Compound	Space group	System	Functional	Remark	Result
Sn₃PtTe₈	P-3m1	-	MACE-MPA-0 (machine-learned potential)	-	shear modulus (VRH average) 7.79 GPa; VRH-averaged elastic modulus E 21.99 GPa; elastic constant C11 66.55 GPa; elastic constant C12 33.05 GPa; elastic constant C13 35.12 GPa; elastic constant C33 41.23 GPa
Cd₂ZnS₂Te	Imm2	(010) surface, 8.4 Å slab	HSE06 hybrid DFT	-	calculated E_g 1.75 eV
Na2TlPO4	I-42m	(100) surface, 8.4 Å film	r²SCAN+D3(BJ)	-	electron affinity χ 3.37 eV
CoPt₃Ni₂	C2/m	(100) surface, 12.9 Å slab	r2SCAN meta-GGA	-	density of states N(E) averaged over approximately E_F ± 0.2 eV 0.868 states/eV per atom; DOS spin polarization near E_F -56.31 %; maximum spin magnetic moment on a single atom 2.190 μ_B
Ba3Ag7In2	R-3m	-	DFT (PBEsol)	-	formation energy per atom -0.21 eV atom⁻¹
MnPt2Cu5	Pbam	neutral Pt-on-Mn antisite, 32-atom cell, from the pure elements	HSE06 hybrid DFT	doubtful: it includes the strain energy of another functional's geometry	defect formation energy 0.83 eV
K₃NaZn₂Sn₂	Pm	neutral K vacancy (site 2 of 3), 32-atom supercell	B3LYP	-	maximum spin magnetic moment on a single atom 0.068 μ_B
Li₂PbMnCl₆	R-3	-	HISS	-	bulk modulus B 30 GPa
Ta₃V₂C₅	R-3m	neutral C vacancy (next to 6 V), 40-atom supercell	DFT (PBEsol)	-	density of states N(E) averaged over approximately E_F ± 0.4 eV 0.427 states/eV per atom
Sr2HfPbO6	P21/c	(010) surface, 11.8 Å film	vdW-DF-C09	doubtful: it includes the strain energy of another functional's geometry	γ_surf 1.43 J m-2
L12 Fe₃Pt	-	Ge dopant on a Fe site, 1/24 substitution	r2SCAN meta-GGA	doubtful: the cells may differ in a second way, such as a distortion that only some of them made, so their differences needn't come from the stated change	relative change in volume per atom 0.255 %
Sn₄S₇Te	Pm	-	r²SCAN+D3(BJ)	-	formation energy per atom -0.51 eV atom⁻¹
CsRbSe	P4/nmm	-	r2SCAN meta-GGA	-	bulk modulus B 14 GPa
Ti₈AgPdZn₂	I4/mmm	-	optB88-vdW	-	density of states N(E) averaged over approximately E_F ± 0.4 eV 0.818 states/eV per atom
Ta₂WMoC₄	P3m1	neutral antisite Ta on the W sublattice, supercell size: 32 atoms, reference: pure elements	HSE06 hybrid DFT	doubtful: it includes the strain energy of another functional's geometry	defect formation energy -0.09 eV
YTi₂Al₄	I4/mmm	-	HSE06 hybrid DFT	doubtful: it includes the strain energy of another functional's geometry	formation energy per atom -0.48 eV atom⁻¹
La2Ni2Ga	C2/c	(010) surface, 11.0 Å film	DFT (PBEsol)	-	density of states N(E) averaged over approximately E_F ± 0.2 eV 0.826 states/eV per atom
CrNi₅	P4/mmm	(110) surface, 5.2 Å slab	r2SCAN meta-GGA	doubtful	E_vac − E_F 4.84 eV
Ca2NiAgC	P4/mmm	-	TM	-	formation energy per atom -0.07 eV atom⁻¹
In₃Al₆BC₂	C2/m	-	DFT (PBEsol)	-	atomic volume 16.6 A^3/atom
BaCaGa	P4/nmm	(101) surface, 4.3 Å slab	HSE06 hybrid DFT	-	density of states N(E) averaged over approximately E_F ± 0.2 eV 0.896 states/eV per atom
CsNiBr₃	P6₃/mmc	(11-20) surface, 7.4 Å slab	r2SCAN meta-GGA	-	maximum spin magnetic moment on a single atom 1.551 μ_B
CaRuSn	P4/nmm	(100) surface, 13.5 Å slab	HISS	doubtful: it includes the strain energy of another functional's geometry	γ_surf 1.31 J m-2
Ta₂W₂S₃Se₅	P3m1	neutral Se vacancy (site 1 of 5), supercell size: 48 atoms, reference: pure elements	r²SCAN+rVV10	-	defect formation energy 3.59 eV